First-principles data

crystal  symmetry  method  effective mass of electrons [mₑ]
AsIn₅P₄  R3m, rhombohedral  AM05  0.03
Be₂Cd₂HgTe₅  R3m, rhombohedral  r2SCAN  0.11